Calculated properties

Ca-Ni-Ga compound CaNi₂Ga₂ (P4/nmm, #129), (1 0 0)-oriented surface, 8.2 Å thick / WC / mean density of states in a window of roughly ±0.2 eV centred on E_F 0.590 states/eV per atom
Ir-Rh compound Ir₂Rh (P4/mmm, #123) / SG4 / mean density of states in a window of roughly ±0.2 eV centred on E_F 1.064 states/eV per atom
Fe-Co-Ni compound FeCo₂Ni (R3m, #160) / PBEsol / mean density of states in a window of roughly ±0.2 eV centred on E_F 0.988 states/eV per atom / mean magnitude of the group velocity on the Fermi surface 2.897 10⁵ m/s / spin polarization near E_F -55.18 % / maximum spin magnetic moment on a single atom 2.390 μ_B
Au-Al compound Au₂Al, thin (110)-oriented layer, ~8 Å thick, outermost Al replaced by In / vdW-DF3-opt2 / mean density of states in a window of roughly ±0.2 eV centred on E_F 0.339 states/eV per atom
NaCl-type scandium arsenide(0 0 1) slab, 8.1 Å thick / HSE06 / mean density of states in a window of roughly ±0.2 eV centred on E_F 0.051 states/eV per atom
Nb-V-Mo compound NbV₆Mo₂ (C2/m, #12) / r2SCAN+D3(BJ)-ATM+SOC / mean density of states in a window of roughly ±0.2 eV centred on E_F 1.224 states/eV per atom
epsilon-FeSi-type nickel monosilicide(0 0 1) slab, 11.2 Å thick / BLYP / mean density of states in a window of roughly ±0.2 eV centred on E_F 0.343 states/eV per atom
BaFe2Se4 (I4/m) / LDA (remark: not the ground state; doubtful) / mean density of states in a window of roughly ±0.2 eV centred on E_F 0.832 states/eV per atom
Pt-Ag compound Pt₄Ag (C2/m, #12), (0 0 1)-oriented surface, 17.9 Å thick / TASK / mean density of states in a window of roughly ±0.2 eV centred on E_F 1.294 states/eV per atom
Ba-Pt-Ni-Al compound BaPtNiAl₅ (Imm2, #44), (1 0 0)-oriented surface, 10.3 Å thick / PBEsol / mean density of states in a window of roughly ±0.2 eV centred on E_F 0.585 states/eV per atom
In2PSb (Amm2), (110) surface, 3.6 Å film / LDA / mean density of states in a window of roughly ±0.2 eV centred on E_F 0.350 states/eV per atom
Ir-Zn compound Ir₃Zn (P6̄m2, #187), (112̄0)-oriented surface, 4.1 Å thick / LDA / mean density of states in a window of roughly ±0.2 eV centred on E_F 1.466 states/eV per atom
Ag-Cu compound AgCu₂ (P3₁12, #151), (0001)-oriented surface, 13.0 Å thick / r2SCAN / mean density of states in a window of roughly ±0.2 eV centred on E_F 0.312 states/eV per atom
Nb3IrPt2 (P4/mmm), (110) surface, 7.9 Å film / r2SCAN+SOC / mean density of states in a window of roughly ±0.2 eV centred on E_F 1.020 states/eV per atom
calcium yttrium zirconium nitride (CaY₃Zr₂N₆) (C2/m, #12), (1 0 0)-oriented surface, 14.2 Å thick / r2SCAN+rVV10+SOC / mean density of states in a window of roughly ±0.2 eV centred on E_F 0.118 states/eV per atom
Mn2FePtNi2 (P4mm), (110) surface, 7.7 Å film / HSE06 (remark: doubtful: the run may have ended in a false, metastable or unconverged electronic or spin state) / mean density of states in a window of roughly ±0.2 eV centred on E_F 0.190 states/eV per atom / spin polarization near E_F 16.85 % / maximum spin magnetic moment on a single atom 4.436 μ_B
Ga₂In₂N₃As (Cm, #8) / HSE06 / mean density of states in a window of roughly ±0.2 eV centred on E_F 0.091 states/eV per atom
scandium polonide(112̄0) slab (P6₃/mmc, #194), 4.0 Å thick / r2SCAN / mean density of states in a window of roughly ±0.2 eV centred on E_F 0.888 states/eV per atom
Mg4NbRh5 (P4/mmm), (101) surface, 12.2 Å film / rev-vdW-DF2 / mean density of states in a window of roughly ±0.2 eV centred on E_F 0.671 states/eV per atom
Mg4LaIr2 (P42/mnm), (100) surface, 8.4 Å film / PBEsol / mean density of states in a window of roughly ±0.2 eV centred on E_F 0.437 states/eV per atom
La2NiS (Cmcm), (001) surface, 4.1 Å film / HISS (remark: doubtful) / mean density of states in a window of roughly ±0.2 eV centred on E_F 0.589 states/eV per atom
iron palladium antimonide (FePdSb₄) (P2₁/c, #14), (0 1 0)-oriented surface, 12.7 Å thick / HSE06 (remark: doubtful: the cells may differ in a second way, such as a distortion that only some of them made, so their differences needn't come from the stated change) / mean density of states in a window of roughly ±0.2 eV centred on E_F 0.223 states/eV per atom
Zr-Cu-Zn compound Zr₂CuZn₆ (P3̄m1, #164), (0001)-oriented surface, 11.0 Å thick / BEEF-vdW / mean density of states in a window of roughly ±0.2 eV centred on E_F 0.876 states/eV per atom
strontium zinc germanide (SrZn₂Ge₂) (P4/nmm, #129), (1 0 0)-oriented surface, 8.7 Å thick / r2SCAN / mean density of states in a window of roughly ±0.2 eV centred on E_F 0.302 states/eV per atom
ZrNbN (P4/nmm), (101) surface, 9.1 Å film / optB86b-vdW / mean density of states in a window of roughly ±0.2 eV centred on E_F 0.877 states/eV per atom
La-Y-Sn compound La₄YSn₃ (I4/mcm, #140), (1 0 1)-oriented surface, 11.1 Å thick / HSE06 / mean density of states in a window of roughly ±0.2 eV centred on E_F 0.788 states/eV per atom
Ta4Ir5Zn (P4/mmm), (101) surface, 11.4 Å film / optPBE-vdW / mean density of states in a window of roughly ±0.2 eV centred on E_F 0.759 states/eV per atom
Nb-Cr compound Nb₃Cr (Fm3̄m, #225), (1 1 0)-oriented surface, 9.0 Å thick / PBEsol / mean density of states in a window of roughly ±0.2 eV centred on E_F 1.125 states/eV per atom
Co-Ni-Sn compound CoNi₂Sn₄ (C2/m, #12) / PBEsol / mean density of states in a window of roughly ±0.2 eV centred on E_F 0.549 states/eV per atom / polycrystalline shear modulus in the Voigt-Reuss-Hill approximation 55.47 GPa / isotropic Young's modulus in the Voigt–Reuss–Hill (VRH) scheme 144.0 GPa / Poisson's ratio (Hill) 0.298 / isotropic aggregate V_P 4.657 km/s / transverse sound velocity v_t of the polycrystalline aggregate 2.497 km/s
half-Heusler PtYbSb(1 1 0) slab, 11.5 Å thick / SOGGA / mean density of states in a window of roughly ±0.2 eV centred on E_F 0.584 states/eV per atom
Ti-Nb-In compound Ti₂NbIn (P4/mmm, #123) / HSE06 / mean density of states in a window of roughly ±0.2 eV centred on E_F 0.666 states/eV per atom / mean magnitude of the group velocity on the Fermi surface 4.331 10⁵ m/s
iron zirconium silicide (Fe₂Zr₃Si₄) (C2/m, #12), (0 1 0)-oriented surface, 7.8 Å thick / r2SCAN / mean density of states in a window of roughly ±0.2 eV centred on E_F 0.491 states/eV per atom / spin polarization near E_F -9.07 % / maximum spin magnetic moment on a single atom 2.678 μ_B